* a-ZrO<sub>2</sub> with a largely disordered LaTi overlayer, with 7 O/nm² at the interface: r2SCAN with HSE06 band edges (remark: a learned potential made the glass; doubtful) p-type barrier height 4.439 eV
* a-HfO<sub>2</sub> with a crystalline W<sub>3</sub>VC<sub>4</sub> overlayer, with 2 O/nm² at the interface: r2SCAN with HSE06 band edges (remark: a learned potential made the glass; doubtful) p-type barrier height 3.298 eV